DFT results

Cd (single atom) / free-standing pristine hexagonal SiO2 bilayer by rev-vdW-DF2 on r2SCAN+rVV10 geometries (remark: not checked against measurements) -> barrier to pass through the sheet from where it lands 1.68 eV
hydroxylated alpha-phase Al2O3 (0001) with 15.3 × 10¹⁴ bridging OH groups per cm², Si atom (in C3H9Si; bonded to 3 C, and to O of the surface) of the adsorbed product of the step O-H* + SiMe3Cl → O-SiMe3* + HCl, areal coverage of 0.73 per square nanometer by PBEsol ΔSCF on r2SCAN+rVV10 geometries (remark: its lab check passed, but had no case like this; the product may have lower forms) -> core-level Si 2p3/2 binding energy (from the vacuum level of the adsorbate-free surface, calibrated to one measured line) 104.89 eV
W (110), bare, reaction [CH3S]* + Hf(NMe2)4 → NMe2* + [CH3S]Hf(NMe2)3 (Hf(NMe2)4 = tetrakis(dimethylamido)hafnium) at a full inhibitor layer of methanethiol (bound by MeSH → CH3S* + ½ H2; 8.1 per nm²), less one molecule per cell,, cell footprint 1.48 nm², gas pressure set to 10 Pa by transition-state theory on optB88-vdW//r2SCAN+rVV10 (remark: not checked against measurements; an inhibitor lifts off the surface, over an unknown barrier; from a constrained structure, not a true saddle; the reference layer relaxed to a lower form; with estimated vibrations) -> log10 of the rate constant of the reaction from the adsorbed state in s⁻¹ (250 °C) -23.2
Mo3Al8 [C2/m, no. 12], aluminum interstitial (Al_i), cell_angle_beta 101 by DFT (PBEsol) (remark: not checked against measurements) -> effective formation energy (stoichiometric crystal at 300 °C) 3.81 eV
β-trisilicon tetranitride [P63/m, no. 176], platinum-on-silicon substitution (Pt_Si), charge state -4, off-center Pt, free-carrier scattering neglected, defect concentration 1×10²⁰ cm⁻³ by HSE06 (partly with r2SCAN force constants) + T-matrix and Boltzmann transport (remark: the same calculation in r2SCAN missed its lab check on dopants that give free carriers; this method makes the pure crystal's conductivity far too high) -> mean phonon-defect scattering rate from the mass change alone (2 THz) 7.8 ns⁻¹, mean phonon-defect scattering rate from the mass change alone (3 THz) 110 ns⁻¹, mean phonon-defect scattering rate from the mass change alone (4 THz) 440 ns⁻¹, mean phonon-defect scattering rate from the mass change alone (6 THz) 140 ns⁻¹, mean phonon-defect scattering rate from the mass change alone (8 THz) 82 ns⁻¹, mean phonon-defect scattering rate from the mass change alone (12 THz) 72 ns⁻¹
fluorinated beta-Ga2O3(010), 11.6 F/nm², reaction Ga* + 3 F* + 3 Hhfac(g) → Ga vacancy + Ga(hfac)3(g) + 3 HF(g) at a top Ga atom (originally bonded to 3 F and 2 O), in-plane supercell area: 1.37 nm2 by rev-vdW-DF2//r2SCAN+rVV10 (remark: r2SCAN+rVV10 missed its lab check on which materials etch; the surface is metastable, as it has a lower form) -> overall reaction energy per atom removed 2.79 eV
ZnO (zinc(II) oxide) [P63mc, no. 186], (11-20) prismatic stacking fault, rigid-body shift (1/2)[1-101] by r2SCAN meta-GGA -> expansion normal to the fault 0.215 Å
InGaZnO4 (indium gallium zinc oxide) [P2/m, no. 10], nitrogen–silicon defect pair (N_O–Si_Ga), Ga and Zn ordered in rows, charge +1, spin 1/2, on the O site with 2 Ga and 2 Zn at a mean 2.03 Å, about C1 symmetry, nucleus: Si with 3 O at 1.64 to 1.69 Å and 1 N at 1.76 Å, part of the defect, 1.76 Å from the atom with the most spin by HSE06 hybrid DFT (remark: the isotropic part lacks core polarization) -> principal ²⁹Si hyperfine value (smallest in size) 34.1 MHz, principal ²⁹Si hyperfine value (middle in size) 35.5 MHz, principal ²⁹Si hyperfine value (largest in size) 35.9 MHz
gas-phase reaction VCl3(NHMe) → VCl3 + NHMe by a collision-limit estimate on PBE0-D3(BJ) (remark: not checked against measurements) -> log10 of an upper bound on the high-pressure rate constant in s⁻¹ (200 °C) -10.6, log10 of an upper bound on the high-pressure rate constant in s⁻¹ (300 °C) -5.4, log10 of an upper bound on the high-pressure rate constant in s⁻¹ (400 °C) -1.8
methylated amorphous SiO2 (a model of SiOCH), with 2.8 Si-CH3 and 1.4 OH per nm², reaction O-H* + MoCl5 → O-MoCl4* + HCl, 1.45 nm² cell, gas at 10 Pa by transition-state theory on rev-vdW-DF2//r2SCAN+rVV10 (remark: this method missed its lab check on sticking probabilities; one patch of a glass that a learned potential made; the slab may have a lower form) -> Arrhenius activation energy of the reaction from the adsorbed state (250 °C) 0.45 eV, log10 of the rate constant of the reaction from the adsorbed state in s⁻¹ (250 °C) 8.1, log10 of the reverse rate constant in s⁻¹ (250 °C) 6.9, log10 of the reaction probability per collision (250 °C) -4.2
reaction Ru(chd)(CO)3* → Ru(cyclo[CH2CHCHCHCHCH])(CO)3* + H* on Ru(10-15), chd: 1,3-cyclohexadiene by harmonic transition-state theory on r2SCAN+rVV10//rev-vdW-DF2 (remark: the same calculation in rev-vdW-DF2 missed its lab check on barriers; the barrier may be far too high, as the path may not begin at the reactant's lowest pose; it probably has a faster way to split) -> log10 of the forward rate constant in s⁻¹ (200 °C) 7.2, log10 of the forward rate constant in s⁻¹ (300 °C) 8.3, log10 of the forward rate constant in s⁻¹ (400 °C) 9.2, log10 of the backward rate constant in s⁻¹ (300 °C, per site at unit coverages) -6.1, log10 of the reaction probability per collision from the gas (300 °C) 0.0
B4-type AlN with 16.7% of its cation sites occupied by B, columnar dopant ordering along the c axis, stress: 0, cell: Al40B8N48, polarization switching: homogeneous, path: via layered hexagonal by r2SCAN meta-GGA -> spontaneous polarization (half the charge switched along c) 140.9 μC/cm²
[1-210] symmetric tilt grain boundary with (10-13) boundary plane in hcp Zr by RPBE (remark: the same calculation in r2SCAN missed its lab check) -> grain boundary energy 0.284 J/m²
wurtzite gallium(III) nitride, rhenium-on-gallium substitution (Re_Ga), ground-state structure at each charge state q by r2SCAN meta-GGA (remark: not checked against measurements) -> transition level above valence band (+2/+1) 1.61 eV, pressure coefficient of the transition level's height above the valence band (+2/+1) -9 meV/GPa, pressure coefficient of the transition level's depth below the conduction band (+2/+1) 45 meV/GPa
Cu in place of one Mo atom 0.7 Å below the Mo(111) surface by rev-vdW-DF2 (remark: this method missed its lab check on pure metals) -> substitution energy (Cu taken from solid Cu, Mo returned to solid Mo) 0.33 eV
initially bare RuAl(110), after adsorbing 8.0 H per nm², removal of one surface atom as AlH3(g), 1.00 nm² cell by rev-vdW-DF2//r2SCAN+rVV10 (remark: not checked against measurements; an upper bound; r2SCAN+rVV10's magnetism here may be an artefact) -> removal energy (at the easiest site found, with any ligands taken from the surface) 7.03 eV
Pd5Ba2Ge4 [Cmce, no. 64], after r2SCAN structural relaxation, unit cell with c < a < b by PBEsol + Boltzmann transport with a constant mean free path (remark: not checked against measurements) -> transverse orbital magnetoresistance Δρ/ρ (averaged over three axes, with field times mean free path at 100 T nm) 3.6 %, transverse orbital magnetoresistance Δρ/ρ (averaged over three axes, with field times mean free path at 1000 T nm) 68 %, longitudinal orbital magnetoresistance Δρ/ρ (averaged over three axes, with field times mean free path at 100 T nm) 1.4 %, longitudinal orbital magnetoresistance Δρ/ρ (averaged over three axes, with field times mean free path at 1000 T nm) 18 %
the aqueous cleavage of the Si-Si bond of SiH(SiH3)2-SiH3 (a cluster model of silicon) by water (helped by H3PO4), 3 further explicit waters, etchant at 1 mol/L, associative path by ωB97M-V/SMD//B3LYP-D4 (remark: this method missed its lab check; in ωB97M-V/SMD it lies below a neighboring minimum, so is no barrier from that side) -> Gibbs energy of the first transition state relative to the separated reactants (Si-O forms and 2 H transfers, 25 °C) 141.2 kJ/mol
HF attack on a GeH3-SnH3 cluster representing GeSn with Ge–Sn bond rupture in aqueous medium, 3 more waters included explicitly, 1 mol dm⁻³ etchant, proceeds directly with no adduct by LC-ωPBE-D3(BJ)/SMD//B3LYP-D4 (remark: this method missed its lab check) -> Gibbs energy of the reactant complex relative to the separated reactants (25 °C) 28.9 kJ/mol, Gibbs energy of the first transition state relative to the separated reactants (Ge-F forms, Ge-Sn breaks and 2 H transfers, 25 °C) 152.8 kJ/mol, Gibbs energy of the intermediate relative to the separated reactants (with the bond broken and a new group on the center, 25 °C) 154.4 kJ/mol, Gibbs energy of the second transition state relative to the separated reactants (2 H transfers, 25 °C) 152.6 kJ/mol, Gibbs energy of the product complex relative to the separated reactants (25 °C) 43.7 kJ/mol
vacuum-separated Hf0.5Zr0.5O2 (010) slab containing 6 cation planes and constructed from the non-centrosymmetric orthorhombic structure (space group Pca2_1), polar axis: c, ordering: alternate Hf/Zr planes, surface substitution: O → 2 F, count on each face: 2 per 27 Å² cell by LDA on r2SCAN+rVV10 geometries (remark: not checked against measurements; it may have no barrier to the lower form; only metastable) -> surface energy (mean of both faces, relative to the crystal and free HF and H2O at 0 K) -1.1 J/m², energy relative to the bulk monoclinic (P21/c) phase and free HF and H2O at 0 K -267.1 meV per cation, energy change from the bare film (per O replaced by 2 F, taking up HF and giving off H2O, negative if favorable) -2.609 eV, magnitude of the difference between its faces' vacuum levels 0.01 eV
CH3F(a) → CH3(a) + F(a) on CoAl(110)-Al/Co by r2SCAN+rVV10//rev-vdW-DF2 (remark: not checked against measurements; the slab's lower magnetic state isn't used) -> reaction energy (each species adsorbed separately) -1.94 eV
SiCl4 on the InP(100) 2×2 reconstruction, P-dimer terminated, one H per dimer, intact molecule, surface coverage 0.72 nm^-2 by r2SCAN+rVV10 (remark: at best metastable, as a reacted form is lower in r2SCAN+rVV10) -> net Bader charge on the adsorbate -0.03 e, vacuum level shift on adsorption -0.17 eV
ordered In0.75Al0.25As [P-43m, no. 215], copper-on-indium substitution (Cu_In), atomically ordered alloy by r2SCAN+rVV10 with HSE06 band edges (remark: not converged with the cell's size; spin-orbit coupling matters here, and is left out; less sure for a partly filled d or f shell; this method missed its lab check) -> transition level above valence band (0/-1) 0.17 eV, transition level below conduction band (0/-1) 0.87 eV
gas-phase oxidative addition of HCl to Ni(PF3)3 to form NiHCl(PF3)3 by PBE0-D3(BJ)//ωB97X-D3(BJ) (remark: the same calculation in ωB97M-V missed its lab check on transition metals' reaction enthalpies; the path may end in a higher isomer of the product) -> reaction enthalpy at 298 K -34.0 kJ/mol
free-standing fluorite-type CeO2 (Fm-3m) nanosheet with (110) faces and 3 cation layers, before adsorption by LDA on r2SCAN+rVV10 geometries (remark: not checked against measurements) -> surface energy (mean of both faces) 1.4 J/m², energy relative to the bulk cubic (fluorite, Fm-3m) phase 1231.6 meV per cation, magnitude of the difference between its faces' vacuum levels 0.00 eV
Al on Pt's site in a stack of amorphous HfO2 between Pt(111) electrodes, in the electrode's outer plane at interface 1, at a site bonded to 1 O + 9 Pt, 9.9×10¹³ per cm² by r2SCAN meta-GGA (remark: one site in one model) -> length of the Al atom's shortest bond, to O 1.82 Å, Bader charge of the Al atom 2.32 e
non-crystalline In–Ga–Zn oxide with [In]:[Ga]:[Zn] = 1:2:1, O atom (neighbours Ga at 1.89 Å (which has 4 O), Zn at 1.97 Å (4 O), Zn at 2.06 Å (4 O), In at 2.15 Å (5 O)), defect-free, melt-quenched sample 2, broadened by 1 eV, energy scale aligned to the experimental peak of ZnO by r2SCAN with a full core hole (remark: such values missed their lab check; a learned potential made the glass) -> onset of the O K-edge absorption (where the cross-section reaches 0.25 Mb) 532.45 eV, centroid of the O K-edge absorption (over 528 to 548 eV) 538.48 eV, peak energy of the O K-edge absorption (1st of 2 peaks) 534.4 eV, peak energy of the O K-edge absorption (2nd of 2 peaks) 537.8 eV
BMe3 adsorbed on amorphous HfO2 with 6.7 OH per nm², intact molecule, surface coverage 0.84 nm^-2 by r2SCAN+rVV10 in VASP (remark: not checked against measurements; one small patch, and a learned potential made the glass) -> adsorption energy (negative if bound) -0.79 eV
gas-phase dissociation ZrCl4(NHMe2) → ZrCl3(NHMe2) + Cl by PBE0-D3(BJ)//ωB97X-D3(BJ) (remark: not checked against measurements) -> bond dissociation energy at 0 K 4.66 eV
gas-phase reaction HfCl2(NH2)2 → HfCl(NH2)2 + Cl by ωB97M-V//PBE0-D3(BJ) (remark: not checked against measurements) -> bond dissociation enthalpy at 298 K 520.7 kJ/mol, Gibbs energy of reaction at 298 K and 1 bar 481 kJ/mol, Gibbs energy of reaction at 500 K and 1 bar 454 kJ/mol, Gibbs energy of reaction at 700 K and 1 bar 427 kJ/mol
reaction WOCl4(AsH3)(g) → WCl4(AsH3)(g) + O(g) by PBE0-D3(BJ)//ωB97X-D3(BJ) (remark: not checked against measurements) -> bond dissociation energy at 0 K 5.63 eV
substitutional Mg at the Pt site 4.0 Å below the Si-terminated PtSi(011) surface, lattice constants ordered b < a < c by RPBE on rescaled rev-vdW-DF2 geometries (remark: the same calculation in rev-vdW-DF2 missed its lab check on pure metals) -> substitution energy (Mg taken from solid Mg, Pt returned to solid Pt) 1.64 eV